Calculated properties

a free-standing (111) film of 2 cation layers cut from polar orthorhombic (Pca21) HfO2, polar axis c, with 4 × (O replaced by 2 F) on each face per 45 Å² cell, faces named by its polarization as cut | one-shot HSE06 on r2SCAN+rVV10 orbitals and geometries (remark: not checked against measurements; the film left that phase as it relaxed, and what it became depends on the search; the phase may yet survive in DFT) | surface excess energy per unit area, averaged over the top and bottom surfaces and referenced to the crystal and free HF and H$_{2}$O at 0 K: -0.888 J/m² | E$_{form}$ referenced to monoclinic P21/c bulk and free molecular HF and H$_{2}$O at 0 K: -550.4 meV per cation | substitution energy per O replaced with 2 F, relative to the clean slab, with HF as reactant and H$_{2}$O as by-product (negative if exothermic): -1.484 eV
freestanding Hf$_{0.5}$Zr$_{0.5}$O$_{2}$ membrane with (100) faces and 8 cation layers, derived from the tetragonal P42/nmc polymorph, clean film at a biaxial strain of -3%, Hf planes alternating with Zr planes, indexed to a 3.6 × 3.6 × 5.2 Å bulk cell | one-shot HSE06 on r2SCAN+rVV10 orbitals and geometries (remark: not checked against measurements; the film left that phase as it relaxed, and what it became depends on the search) | surface excess energy per unit area, averaged over both sides and referenced to the equally strained crystal: 1.229 J/m² | energy relative to the unstrained bulk monoclinic (P21/c) phase: 481.3 meV per cation
free-standing (001) slab of monoclinic (P21/c) ZrO$_{2}$ with 6 cation layers, pristine surfaces, 2D lattice optimized, areas of the initial as-cut cell | LDA on r2SCAN+rVV10 geometries (remark: not checked against measurements; the film left that phase as it relaxed, and what it became depends on the search) | surface excess energy per unit area relative to the parent crystal, averaged over both sides: 1.291 J/m² | total energy relative to the bulk m-phase (P21/c): 360.5 meV per cation | absolute value of the vacuum-level discontinuity across the film: 0.00 eV
free-standing (10-11) film of 2 cation layers cut from hexagonal (P-3m1) La2O3, bare slab, Miller indices for a 3.9 × 3.9 × 6.1 Å cell | LDA on r2SCAN+rVV10 geometries (remark: not checked against measurements; the film left that phase as it relaxed, and what it became depends on the search) | surface excess energy per unit area relative to the parent crystal, averaged over both sides: 0.822 J/m² | energy relative to the bulk hexagonal (P-3m1) phase: 701.5 meV per cation | absolute value of the vacuum-level discontinuity across the film: 0.00 eV
free-standing (100) film of 2 cation layers cut from body-centred tetragonal (P42/mnm) AlN, bare slab, Miller indices for a 5.3 × 5.3 × 3.1 Å cell | one-shot HSE06 on r2SCAN+rVV10 orbitals and geometries (remark: not checked against measurements; the film left that phase as it relaxed, and what it became depends on the search) | surface excess energy per unit area relative to the parent crystal, averaged over both sides: 1.346 J/m² | E$_{rel}$ (ref. bulk WZ, P63mc): 752.9 meV per cation
a free-standing (010) film of 3 cation layers cut from β (C2/m) Ga2O3, indexed on a 12.2 × 3.0 × 5.8 Å cell, bare | LDA on r2SCAN+rVV10 geometries (remark: not checked against measurements; the film left that phase as it relaxed, and what it became depends on the search) | surface excess energy per unit area relative to the parent crystal, averaged over both sides: 1.248 J/m² | energy relative to the bulk β (C2/m) phase: 897.5 meV per cation | absolute value of the vacuum-level discontinuity across the film: 0.00 eV
a free-standing (0001) film of 3 cation layers cut from wurtzite (P63mc) ZnO, bare, faces named by its polarization as cut | PBEsol on r2SCAN+rVV10 geometries (remark: not checked against measurements; the film left that phase as it relaxed, and what it became depends on the search) | surface excess energy per unit area relative to the parent crystal, averaged over both sides: 0.919 J/m² | E$_{rel}$ (ref. bulk WZ, P63mc): 345.5 meV per cation | ΔE$_{vac}$ (P+ surface minus P− surface): -0.01 eV